Relaxed structures from a DFT study of interstitial Si near the interface of HfO2/SiO2 on Si(001)

They can include metastable forms and reference structures, such as a clean host or a free molecule. Learned potentials proposed many of the starting structures, and made any amorphous part.

A periodic cell (H4Hf33O130Si123, charge +2), relaxed in r2SCAN:
290
Lattice="10.8885 0 0 0 10.8885 0 1.0762 -0.3654 37.9438" pbc="T T T"
O 2.878 2.732 0.099
O 8.348 8.109 0.157
Si 4.051 3.863 0.278
Si 9.477 9.279 0.255
Si 1.614 1.742 0.406
Si 2.025 7.065 0.373
Si 4.129 9.392 0.402
Si 7.223 6.981 0.488
Si 7.531 1.812 0.566
Si 9.206 3.588 0.592
Si 0.267 8.165 1.535
Si 2.854 0.059 1.598
Si 5.697 2.795 1.647
Si 8.507 0.03 1.706
Si 3.053 5.473 1.71
Si 5.661 8.208 1.734
Si 0.131 2.779 1.842
Si 8.337 5.396 1.784
Si 4.3 1.385 2.966
Si 9.815 6.804 2.988
Si 1.562 9.542 2.992
Si 7.064 9.581 3.042
Si 1.592 4.167 3.064
Si 4.376 6.811 3.118
Si 9.817 1.303 3.182
Si 6.959 4.114 3.151
Si 5.664 0.038 4.377
Si 2.964 2.748 4.37
Si 8.386 2.715 4.431
Si 0.25 5.502 4.434
Si 2.949 8.198 4.377
Si 8.439 8.177 4.364
Si 0.293 -0.039 4.487
Si 5.682 5.478 4.528
Si 1.647 1.381 5.785
Si 7.021 1.371 5.777
Si 4.292 4.089 5.797
Si 9.773 4.099 5.769
Si 7.098 6.845 5.801
Si 1.609 6.853 5.778
Si 4.325 9.55 5.758
Si 9.775 9.507 5.792
Si 8.404 0.007 7.112
Si 0.258 2.739 7.13
Si 5.682 2.74 7.135
Si 2.954 5.48 7.132
Si 5.705 8.201 7.135
Si 2.995 0.027 7.156
Si 8.437 5.458 7.159
Si 0.251 8.169 7.16
Si 4.364 1.386 8.521
Si 9.765 1.368 8.476
Si 1.61 4.122 8.493
Si 7.05 4.089 8.498
Si 4.342 6.816 8.491
Si 9.793 6.814 8.535
Si 1.618 9.536 8.499
Si 7.074 9.554 8.506
Si 11.108 -0.012 9.832
Si 3.007 2.789 9.838
Si 5.744 0.035 9.873
Si 8.402 2.715 9.857
Si 5.702 5.455 9.861
Si 11.149 5.452 9.888
Si 3.001 8.188 9.859
Si 8.423 8.186 9.878
Si 1.616 1.385 11.081
Si 9.743 4.089 11.206
Si 1.636 6.829 11.225
Si 7.051 6.822 11.224
Si 4.405 9.544 11.202
Si 7.087 1.362 11.294
Si 4.375 4.109 11.27
Si 9.763 9.543 11.274
Si 3.018 0.089 12.416
Si 11.127 2.664 12.449
Si 3.024 5.519 12.6
Si 8.401 5.469 12.585
Si 5.75 8.197 12.629
Si 11.162 8.18 12.596
Si 8.393 -0.034 12.71
Si 5.74 2.737 12.659
Si 1.6 4.051 13.729
Si 1.727 9.604 13.779
Si 4.348 1.314 13.931
Si 9.851 1.328 13.948
Si 7.082 4.122 14.037
Si 9.792 6.818 13.958
Si 4.33 6.917 14.027
Si 7.073 9.483 14.175
Si 2.703 2.519 15.066
Si 11.007 5.188 15.09
Si 0.637 0.206 15.19
Si 8.805 2.982 15.201
Si 3.384 8.77 15.2
Si 5.169 10.412 15.25
Si 5.916 5.77 15.299
Si 8.293 7.836 15.492
O 1.644 1.408 15.653
O 9.92 4.091 15.72
O 7.11 6.76 15.829
H 0.905 5.805 16.188
O 3.152 3.297 16.436
O 8.268 2.219 16.556
H 5.41 -0.057 16.664
O 5.125 5.393 16.69
O 2.613 8.641 16.72
O 11.332 10.312 16.669
O 8.969 8.083 17.006
Si 1.351 9.271 17.487
O 6.653 3.697 17.935
Si 7.986 2.79 18.031
Si 2.714 3.36 17.972
O 10.109 5.899 18.044
Si 5.4 4.7 18.101
O 1.206 3.959 18.177
Si 9.852 7.485 18.224
O 11.318 8.191 18.224
O 2.783 1.826 18.581
O 9.388 3.446 18.566
O 3.964 4.141 18.671
Si 10.629 4.501 18.692
O 2.046 10.088 18.856
O 7.529 1.628 19.03
O 5.957 5.713 19.253
Si 2.076 0.769 19.509
O 9.167 7.777 19.703
O 6.806 10.134 19.835
O 0.647 1.331 19.939
Si 7.631 0.581 20.221
Si 3.216 9.323 20.206
O 10.825 4.796 20.273
O 9.232 0.253 20.394
Si 6.444 5.272 20.734
O 2.901 0.148 20.816
O 7.864 4.556 20.995
O 2.251 8.208 21.047
Si 10.407 1.097 21.064
Hf 6.097 8.85 21.113
Si 9.279 8.008 21.307
O 5.299 4.342 21.4
O 3.053 5.682 21.504
O 6.56 6.739 21.454
O 7.178 1.151 21.66
O 3.151 2.855 21.678
Hf 9.717 4.52 21.805
O 10.61 8.728 21.786
O 10.024 2.465 21.894
Si 3.81 4.283 21.983
O 7.946 8.714 21.997
Si 3.073 7.188 22.084
O 4.468 8.014 22.053
O 9.288 6.585 22.159
O 11.03 0.328 22.346
O 5.413 10.23 22.47
Hf 3.144 1.105 22.838
O 11.249 4.854 23.204
O 2.581 9.929 23.189
Hf 7.497 6.586 23.346
Hf 11.536 9.45 23.336
Hf 6.576 0.791 23.51
O 4.917 1.912 23.566
O 1.594 2.064 23.582
O 3.687 4.498 23.662
O 2.966 7.241 23.748
O 6.426 4.925 23.76
Hf 10.421 1.668 23.964
O 8.406 1.971 24.02
O 8.796 4.85 23.967
Hf 4.458 9.059 23.982
O 5.777 7.466 24.162
Hf 1.772 3.99 24.394
O 11.378 7.849 24.573
O 10.648 -0.187 24.743
Hf 10.278 6.086 24.743
O 8.617 7.469 24.79
O 6.077 10.12 24.858
O 3.475 0.478 24.968
Hf 7.45 3.566 25.023
Hf 4.991 5.749 24.975
O 10.96 3.065 25.329
O 6.547 1.618 25.526
O 1.2 5.539 25.586
Hf 4.481 2.134 25.724
O 3.592 8.788 25.845
O 5.503 3.939 25.861
O 2.683 3.036 25.97
Hf 2.071 7.358 25.971
O 6.636 6.167 26.313
O 3.631 6.008 26.388
O 8.514 9.789 26.471
O 9.658 6.003 26.613
Hf 6.71 -0.246 26.752
Hf 8.19 7.587 26.805
O 1.181 9.119 26.805
Hf 2.922 10.456 26.837
O 1.377 0.765 26.868
O 7.905 3.725 26.916
Hf 10.408 10.426 26.856
O 9.85 1.45 27.064
O 4.641 0.774 27.273
Hf 0.879 2.69 27.273
O 6.421 8.789 27.527
Hf 6.468 4.899 27.95
O 1.946 6.973 28.037
O 9.896 7.977 27.991
O 7.194 1.115 28.191
O 10.305 3.918 28.207
O 2.174 3.829 28.341
Hf 8.799 2.484 28.409
O 4.871 3.622 28.424
Hf 3.312 5.506 28.483
O 7.941 6.199 28.576
Hf 9.874 5.855 28.775
O 5.157 6.389 28.793
O 2.712 9.725 28.79
O 10.563 10.345 28.886
Hf 11.671 8.514 28.965
O 0.894 1.884 29.34
Hf 5.555 1.859 29.256
O 7.262 3.48 29.431
Hf 5.699 8.344 29.393
O 5.338 10.484 29.645
O 3.669 1.502 29.863
O 11.038 6.938 30.067
Hf 2.335 2.999 30.222
O 9.253 1.886 30.281
O 2.894 5.139 30.359
O 7.318 8.233 30.355
Hf 3.506 10.35 30.491
Hf 10.868 0.504 30.615
O 9.507 4.693 30.729
O 4.314 8.468 30.845
O 0.926 9.374 30.856
O 5.819 2.494 31.241
Hf 7.907 3.262 31.44
O 1.904 0.883 31.596
O 1.028 3.718 31.642
Si 7.678 8.415 31.926
O 3.488 3.404 32.047
Si 10.547 4.532 31.955
O 7.024 4.94 32.067
O 9.149 7.858 32.142
Hf 11.144 7.892 32.159
O 9.851 0.089 32.275
O 2.365 7.231 32.257
O 7.435 9.961 32.304
Si 4.802 2.61 32.527
Hf 2.503 5.212 32.48
O 7.784 1.705 32.623
O 11.207 5.845 32.607
O 6.465 7.601 32.737
O 3.166 9.854 32.661
Si 8.376 0.245 32.938
O 4.222 1.129 32.871
O 4.685 5.964 32.936
Si 2.713 0.491 32.991
O 9.719 3.612 33.04
Hf 4.024 7.976 32.975
Si 6.339 5.95 33.099
O 5.422 3.328 33.842
O 11.155 8.744 33.919
O 1.892 0.787 34.307
O 2.41 5.222 34.419
O 7.158 5.854 34.498
O 8.234 0.068 34.551
Si 9.956 3.449 34.724
O 3.379 7.636 34.803
O 11.486 2.895 35.035
O 8.758 2.517 35.223
O 9.611 4.931 35.249
O 9.226 7.484 35.21
O 3.463 2.556 35.295
Si 1.934 1.97 35.441
Si 5.093 2.807 35.383
Si 10.718 8.16 35.366
O 6.175 1.574 35.506
Si 8.46 6.077 35.471
Si 2.409 6.472 35.455
Si 7.788 1.25 35.569
O 11.787 6.994 35.698
O 5.435 3.823 36.605
O 10.796 9.245 36.59
O 1.857 1.284 36.9
O 2.848 5.912 36.904
O 7.856 6.006 36.969
O 8.152 0.803 37.059
H 5.855 9.596 37.132
H 10.753 3.638 37.195
O 4.128 7.887 37.857

A periodic cell (H4Hf33O130Si123, charge +2), relaxed in r2SCAN:
290
Lattice="10.8885 0 0 0 10.8885 0 1.0762 -0.3654 37.9438" pbc="T T T"
O 2.877 2.753 0.098
O 8.344 8.126 0.152
Si 9.477 9.293 0.246
Si 4.056 3.877 0.271
Si 1.628 1.744 0.404
Si 2.032 7.084 0.397
Si 4.134 9.409 0.394
Si 7.226 6.99 0.478
Si 7.538 1.815 0.579
Si 9.209 3.596 0.588
Si 0.265 8.187 1.533
Si 2.865 0.075 1.597
Si 5.7 2.811 1.639
Si 8.517 0.041 1.712
Si 3.066 5.489 1.714
Si 5.665 8.222 1.721
Si 0.137 2.79 1.827
Si 8.343 5.411 1.775
Si 4.301 1.408 2.961
Si 9.813 6.825 2.98
Si 1.562 9.566 2.984
Si 7.062 9.597 3.033
Si 6.959 4.135 3.139
Si 1.59 4.185 3.052
Si 4.381 6.834 3.115
Si 9.823 1.325 3.177
Si 5.663 0.06 4.365
Si 8.384 2.739 4.418
Si 2.96 2.771 4.357
Si 0.248 5.524 4.419
Si 2.947 8.223 4.366
Si 8.436 8.197 4.354
Si 0.296 -0.014 4.478
Si 5.685 5.5 4.519
Si 4.318 9.579 5.744
Si 1.642 1.41 5.773
Si 7.016 1.399 5.76
Si 4.284 4.116 5.78
Si 9.766 4.127 5.753
Si 1.602 6.881 5.76
Si 7.093 6.872 5.791
Si 9.769 9.536 5.773
Si 8.398 0.037 7.091
Si 2.987 0.057 7.14
Si 0.249 2.769 7.11
Si 5.67 2.766 7.115
Si 2.949 5.514 7.111
Si 8.431 5.487 7.145
Si 0.241 8.2 7.14
Si 5.697 8.231 7.118
Si 4.351 1.417 8.505
Si 9.751 1.404 8.452
Si 7.027 4.125 8.473
Si 1.6 4.159 8.464
Si 4.328 6.853 8.474
Si 9.78 6.853 8.514
Si 1.608 9.568 8.477
Si 7.065 9.588 8.481
Si 11.093 0.021 9.801
Si 5.729 0.057 9.848
Si 2.997 2.836 9.809
Si 8.375 2.751 9.821
Si 5.686 5.495 9.842
Si 2.989 8.226 9.843
Si 11.145 5.496 9.854
Si 8.401 8.22 9.859
Si 1.603 1.426 11.033
Si 9.71 4.151 11.141
Si 1.627 6.867 11.205
Si 7.021 6.866 11.214
Si 4.401 9.567 11.195
Si 9.745 9.58 11.242
Si 7.055 1.4 11.257
Si 4.352 4.162 11.253
Si 3.021 0.147 12.367
Si 11.084 2.721 12.353
Si 5.718 2.786 12.624
Si 8.389 5.521 12.551
Si 3.011 5.575 12.602
Si 11.144 8.218 12.562
Si 8.355 -0.003 12.66
Si 5.717 8.207 12.661
Si 1.538 4.096 13.641
Si 1.719 9.659 13.699
Si 9.794 1.412 13.835
Si 4.322 1.385 13.903
Si 9.767 6.872 13.94
Si 7.067 4.173 13.987
Si 4.3 6.933 14.116
Si 7.054 9.533 14.162
Si 0.562 0.283 15.018
Si 2.631 2.585 14.986
Si 10.965 5.213 15.042
Si 8.76 3.018 15.157
Si 3.364 8.883 15.175
Si 5.162 10.496 15.221
Si 5.932 5.75 15.353
Si 8.27 7.883 15.489
O 1.589 1.442 15.558
O 9.876 4.126 15.675
O 7.094 6.805 15.833
H 0.865 5.821 16.147
O 3.021 3.495 16.295
O 11.09 10.319 16.42
O 8.207 2.215 16.478
H 5.396 0.018 16.637
O 2.566 8.907 16.702
O 5.338 5.196 16.771
O 8.948 8.105 17.027
Si 1.244 9.57 17.37
Si 2.591 3.435 17.839
Si 7.969 2.634 18.015
O 0.523 8.172 17.989
O 6.451 3.205 18.121
O 1.102 4.061 18.115
O 2.502 1.886 18.248
Si 5.407 4.444 18.183
O 10.201 5.983 18.182
Si 9.851 7.547 18.229
O 9.203 3.616 18.41
Si 1.993 7.029 18.54
O 3.865 4.093 18.629
Si 10.53 4.473 18.72
O 1.625 10.375 18.697
O 8.054 1.377 18.998
O 6.043 5.38 19.346
Si 1.948 0.915 19.376
O 9.379 7.931 19.734
O 7.077 10 19.837
O 11.451 1.54 20.021
O 1.932 7.601 20.056
Si 7.841 0.461 20.293
O 10.707 4.53 20.319
O 4.437 8.133 20.484
O 3.02 0.793 20.56
O 9.358 0.095 20.849
Si 6.413 5.108 20.897
Hf 6.251 8.707 21.032
O 7.782 4.321 21.238
Si 3.098 7.665 21.222
Si 10.611 0.991 21.299
Si 9.48 7.933 21.374
O 7.072 1.181 21.521
O 6.535 6.624 21.493
O 5.16 4.299 21.581
O 3.219 6.112 21.736
Hf 9.685 4.339 21.945
O 9.363 6.427 22.033
O 10.777 8.604 21.985
O 8.103 8.518 22.056
O 0.85 0.17 22.177
O 2.771 3.416 22.248
O 10.097 2.237 22.266
Si 3.788 4.714 22.299
Hf 2.659 1.36 22.402
O 2.759 8.706 22.444
O 5.654 9.845 22.468
O 11.258 4.839 23.242
O 4.226 0.76 23.337
Hf 6.301 0.877 23.322
Hf 7.626 6.741 23.335
Hf 0.984 9.308 23.469
O 1.34 1.973 23.846
O 6.388 5.205 23.832
O 3.735 4.849 23.949
O 8.81 4.827 23.975
O 5.984 7.751 24.095
Hf 4.478 9.3 24.143
O 8.205 1.946 24.201
Hf 1.802 3.901 24.271
Hf 10.237 1.661 24.484
O 5.717 2.383 24.614
O 11.538 7.663 24.605
O 3.536 7.516 24.672
O 2.573 10.065 24.725
O 10.616 10.56 24.705
O 8.828 7.381 24.846
O 6.234 10.478 24.849
Hf 7.317 3.691 24.896
Hf 10.373 5.935 24.865
Hf 5.066 6.165 25.097
O 10.9 3.299 25.482
O 1.363 5.449 25.637
O 2.65 3.025 25.965
O 5.614 4.332 26.075
Hf 2.149 7.205 26.065
Hf 4.513 2.687 26.256
O 4.522 9.332 26.311
O 6.739 6.354 26.414
O 8.369 9.729 26.426
O 9.766 1.345 26.722
O 3.756 5.99 26.678
O 1.356 0.832 26.822
O 7.881 3.627 26.828
O 9.853 5.991 26.792
Hf 8.309 7.614 26.834
O 1.269 9.036 26.831
Hf 10.302 10.211 26.779
Hf 6.35 10.33 26.826
Hf 2.838 10.419 26.79
O 4.567 0.882 27.135
Hf 0.926 2.719 27.31
O 9.971 8.257 27.836
O 6.636 8.584 27.753
O 7.083 1.029 27.948
Hf 6.532 4.902 27.912
Hf 8.731 2.296 28.214
O 4.946 3.382 28.226
O 10.243 3.733 28.247
O 1.998 6.995 28.226
O 2.244 3.832 28.397
Hf 3.309 5.564 28.627
O 8.034 6.129 28.636
O 2.629 9.773 28.816
O 10.589 10.448 28.821
Hf 9.9 5.651 28.853
O 5.241 6.229 28.989
Hf 11.651 8.543 28.967
Hf 5.615 1.719 29.257
O 0.92 1.895 29.371
O 7.269 3.358 29.353
Hf 5.8 8.177 29.502
O 5.363 10.4 29.509
O 3.726 1.456 29.859
O 10.931 6.938 30.027
O 9.175 1.76 30.145
Hf 2.372 2.926 30.295
O 2.941 5.014 30.484
O 7.418 8.159 30.463
Hf 3.53 10.305 30.458
Hf 10.85 0.5 30.574
O 9.557 4.561 30.767
O 4.339 8.441 30.859
O 11.721 9.35 30.868
O 5.824 2.455 31.219
Hf 7.914 3.197 31.364
O 1.964 0.836 31.565
O 1.053 3.615 31.724
Si 10.577 4.437 32.018
O 7.036 4.881 32.038
Si 7.718 8.356 32.037
O 3.491 3.293 32.147
Hf 11.154 7.84 32.172
O 9.872 0.109 32.28
O 2.382 7.157 32.263
O 9.17 7.771 32.289
O 7.471 9.908 32.378
Si 4.845 2.525 32.545
O 7.786 1.673 32.589
Hf 2.527 5.13 32.554
O 11.234 5.78 32.602
O 3.154 9.787 32.648
O 6.462 7.542 32.784
O 4.291 1.024 32.864
Si 8.407 0.233 32.952
Si 2.751 0.436 32.973
O 4.698 5.893 32.965
Hf 4.027 7.921 32.989
O 9.733 3.55 33.098
Si 6.358 5.872 33.102
O 5.478 3.257 33.847
O 11.197 8.705 33.924
O 1.93 0.765 34.283
O 2.406 5.184 34.489
O 7.208 5.774 34.484
O 8.275 0.081 34.567
Si 9.976 3.417 34.771
O 3.386 7.601 34.817
O 11.505 2.849 35.061
O 9.244 7.462 35.217
O 3.493 2.522 35.29
O 8.757 2.518 35.286
O 9.659 4.912 35.28
Si 1.964 1.93 35.434
Si 5.119 2.775 35.394
Si 10.731 8.146 35.372
Si 8.491 6.045 35.473
Si 2.412 6.454 35.495
Si 7.806 1.233 35.604
O 6.19 1.538 35.551
O 11.797 6.988 35.742
O 5.449 3.818 36.596
O 10.796 9.251 36.581
O 1.891 1.242 36.892
O 2.859 5.906 36.943
O 7.865 6 36.964
O 8.17 0.765 37.087
H 5.852 9.61 37.12
H 10.757 3.642 37.193
O 4.123 7.908 37.859

A periodic cell (H4Hf33O130Si123, charge +2), relaxed in r2SCAN:
290
Lattice="10.8885 0 0 0 10.8885 0 1.0762 -0.3654 37.9438" pbc="T T T"
O 2.864 2.763 0.087
O 8.331 8.136 0.137
Si 9.467 9.3 0.244
Si 4.047 3.883 0.271
Si 1.62 1.751 0.406
Si 2.022 7.092 0.402
Si 4.119 9.418 0.393
Si 7.217 6.998 0.476
Si 7.528 1.821 0.583
Si 9.196 3.604 0.587
Si 0.252 8.195 1.534
Si 2.854 0.084 1.599
Si 5.687 2.818 1.64
Si 8.507 0.047 1.713
Si 3.056 5.496 1.715
Si 5.652 8.23 1.717
Si 0.126 2.8 1.825
Si 8.331 5.421 1.774
Si 4.286 1.419 2.964
Si 9.797 6.837 2.982
Si 1.546 9.578 2.984
Si 7.046 9.607 3.032
Si 6.945 4.147 3.138
Si 1.576 4.196 3.052
Si 4.368 6.845 3.115
Si 9.81 1.337 3.176
Si 5.647 0.072 4.366
Si 2.944 2.784 4.359
Si 8.369 2.751 4.416
Si 0.233 5.536 4.42
Si 2.931 8.235 4.365
Si 8.419 8.21 4.355
Si 0.28 -0.001 4.48
Si 5.67 5.512 4.519
Si 4.299 9.593 5.744
Si 1.624 1.425 5.774
Si 6.998 1.414 5.76
Si 4.267 4.131 5.781
Si 9.748 4.142 5.753
Si 1.584 6.897 5.761
Si 7.074 6.885 5.792
Si 9.751 9.552 5.774
Si 2.968 0.073 7.141
Si 8.379 0.053 7.092
Si 0.23 2.786 7.111
Si 5.651 2.781 7.117
Si 2.931 5.531 7.111
Si 8.411 5.502 7.146
Si 0.222 8.217 7.141
Si 5.676 8.245 7.118
Si 4.33 1.432 8.507
Si 9.73 1.423 8.454
Si 7.006 4.142 8.474
Si 1.579 4.179 8.463
Si 4.306 6.872 8.477
Si 9.757 6.872 8.515
Si 1.584 9.588 8.479
Si 7.042 9.604 8.479
Si 11.069 0.041 9.806
Si 8.355 2.772 9.825
Si 2.973 2.853 9.806
Si 5.665 5.513 9.843
Si 2.964 8.248 9.844
Si 5.708 0.071 9.85
Si 11.123 5.517 9.853
Si 8.377 8.241 9.859
Si 1.577 1.452 11.035
Si 9.692 4.174 11.145
Si 4.327 4.179 11.249
Si 1.595 6.896 11.205
Si 6.996 6.888 11.214
Si 4.375 9.587 11.199
Si 9.714 9.603 11.246
Si 7.036 1.415 11.255
Si 2.994 0.173 12.366
Si 11.06 2.743 12.363
Si 5.695 2.798 12.614
Si 2.981 5.596 12.588
Si 8.375 5.553 12.55
Si 11.111 8.246 12.569
Si 8.33 0.02 12.673
Si 5.686 8.222 12.664
Si 1.508 4.135 13.644
Si 1.681 9.699 13.696
Si 4.295 1.409 13.905
Si 9.779 1.43 13.851
Si 7.05 4.187 13.961
Si 9.732 6.91 13.959
Si 4.257 6.942 14.108
Si 7.014 9.554 14.167
Si 2.622 2.637 14.985
Si 0.558 0.325 15.053
Si 10.941 5.255 15.054
Si 8.741 3.05 15.153
Si 3.299 8.883 15.166
Si 5.106 10.499 15.219
Si 5.9 5.746 15.318
Si 8.215 7.912 15.51
O 1.578 1.505 15.559
O 9.854 4.154 15.674
O 7.03 6.826 15.785
H 0.839 5.858 16.158
O 3.03 3.543 16.295
O 8.171 2.272 16.485
O 11.098 10.399 16.453
H 5.343 0.021 16.637
O 2.472 8.863 16.651
O 5.38 5.158 16.757
O 8.805 8.117 17.063
Si 1.175 9.515 17.398
Si 2.594 3.503 17.838
Si 8.011 2.658 18.035
O 11.215 8.321 18.043
O 1.139 4.182 18.118
O 10.06 5.992 18.123
O 6.501 3.245 18.226
Si 5.432 4.461 18.188
Si 9.808 7.579 18.219
O 2.502 1.959 18.266
O 9.288 3.568 18.444
O 3.881 4.15 18.632
Si 10.546 4.561 18.693
O 1.751 10.37 18.654
Si 3.598 7.601 18.838
O 8.072 1.369 18.99
Si 1.982 0.913 19.338
O 6.021 5.439 19.361
O 9.271 7.86 19.763
O 7.116 9.989 19.846
O 2.278 7.467 19.862
O 0.587 1.506 20.007
Si 7.871 0.468 20.286
O 10.721 4.611 20.307
O 4.481 8.041 20.382
O 3.046 0.798 20.545
O 9.373 0.083 20.86
Si 6.443 5.106 20.89
Hf 6.385 8.69 21.059
O 7.815 4.327 21.215
Si 10.639 0.973 21.283
Si 3.1 7.595 21.277
Si 9.516 7.893 21.367
O 7.083 1.163 21.521
O 6.551 6.615 21.52
O 5.204 4.276 21.586
O 3.294 6.093 21.837
Hf 9.726 4.331 21.915
O 10.847 8.546 21.936
O 9.385 6.413 22.089
O 8.159 8.514 22.098
O 0.87 0.143 22.171
O 10.13 2.224 22.253
O 2.808 3.386 22.259
Si 3.847 4.657 22.342
Hf 2.682 1.325 22.387
O 2.802 8.699 22.41
O 5.662 9.793 22.437
O 11.284 4.812 23.242
O 4.251 0.716 23.325
Hf 6.32 0.866 23.323
Hf 7.659 6.703 23.363
Hf 0.982 9.297 23.469
O 1.36 1.944 23.84
O 6.407 5.178 23.841
O 3.78 4.779 23.988
O 8.829 4.804 23.99
O 6.01 7.729 24.107
Hf 4.507 9.274 24.148
O 8.22 1.921 24.193
Hf 1.82 3.867 24.276
Hf 10.256 1.642 24.471
O 5.733 2.36 24.615
O 11.558 7.64 24.589
O 3.557 7.486 24.655
O 2.583 10.026 24.702
O 10.623 10.53 24.687
O 6.261 10.448 24.829
Hf 7.341 3.666 24.904
Hf 10.395 5.909 24.866
O 8.853 7.364 24.863
Hf 5.092 6.143 25.11
O 10.918 3.274 25.478
O 1.386 5.428 25.632
O 2.66 2.993 25.975
O 5.642 4.309 26.085
Hf 2.17 7.184 26.057
Hf 4.527 2.673 26.261
O 4.538 9.316 26.294
O 6.76 6.335 26.419
O 8.382 9.715 26.424
O 9.775 1.324 26.714
O 3.775 5.973 26.677
O 1.357 0.801 26.803
O 7.904 3.609 26.832
O 9.884 5.975 26.799
Hf 8.327 7.598 26.845
O 1.286 9.014 26.819
Hf 10.318 10.194 26.779
Hf 6.371 10.315 26.816
Hf 2.85 10.4 26.781
O 4.577 0.86 27.119
Hf 0.94 2.693 27.315
O 6.643 8.573 27.749
O 9.988 8.253 27.828
O 7.092 1.011 27.944
Hf 6.553 4.88 27.922
Hf 8.746 2.27 28.216
O 4.96 3.361 28.23
O 10.259 3.706 28.244
O 2.025 6.987 28.217
O 2.254 3.819 28.396
Hf 3.325 5.549 28.629
O 8.055 6.114 28.636
O 2.645 9.764 28.802
O 10.605 10.434 28.816
Hf 9.918 5.622 28.856
O 5.259 6.212 28.988
Hf 11.67 8.525 28.961
Hf 5.629 1.699 29.267
O 0.94 1.872 29.363
O 7.289 3.339 29.354
Hf 5.806 8.166 29.502
O 5.373 10.39 29.515
O 3.736 1.443 29.855
O 10.951 6.919 30.012
O 9.193 1.74 30.144
Hf 2.383 2.914 30.296
O 2.945 5.004 30.482
O 7.428 8.155 30.454
Hf 3.533 10.292 30.457
Hf 10.865 0.482 30.575
O 9.573 4.544 30.762
O 4.34 8.427 30.85
O 11.744 9.333 30.86
O 5.837 2.441 31.22
Hf 7.929 3.183 31.371
O 1.975 0.823 31.561
O 1.062 3.596 31.724
Si 10.589 4.422 32.018
O 7.043 4.866 32.032
Si 7.732 8.339 32.031
O 3.505 3.283 32.138
Hf 11.169 7.828 32.174
O 9.885 0.09 32.278
O 2.392 7.145 32.263
O 9.184 7.749 32.27
O 7.489 9.889 32.382
Si 4.856 2.514 32.546
O 7.8 1.653 32.582
Hf 2.54 5.118 32.56
O 11.247 5.767 32.596
O 3.165 9.776 32.644
O 6.471 7.525 32.771
O 4.299 1.013 32.861
Si 8.421 0.215 32.956
Si 2.76 0.425 32.974
O 4.705 5.881 32.961
Hf 4.037 7.911 32.992
O 9.734 3.542 33.093
Si 6.365 5.857 33.098
O 5.485 3.251 33.845
O 11.196 8.702 33.916
O 1.934 0.756 34.279
O 2.414 5.179 34.49
O 7.213 5.764 34.478
O 8.283 0.073 34.569
Si 9.978 3.411 34.772
O 3.392 7.594 34.813
O 11.508 2.843 35.049
O 9.245 7.457 35.203
O 3.495 2.515 35.277
O 8.755 2.513 35.276
O 9.662 4.909 35.271
Si 1.966 1.923 35.432
Si 5.121 2.768 35.395
Si 10.73 8.145 35.369
O 6.191 1.53 35.542
Si 8.493 6.041 35.471
Si 2.414 6.45 35.498
Si 7.807 1.227 35.605
O 11.797 6.986 35.726
O 5.448 3.815 36.591
O 10.794 9.25 36.573
O 1.888 1.241 36.888
O 2.854 5.909 36.947
O 7.864 6.001 36.958
O 8.169 0.767 37.088
H 5.835 9.618 37.115
H 10.738 3.642 37.186
O 4.107 7.918 37.854
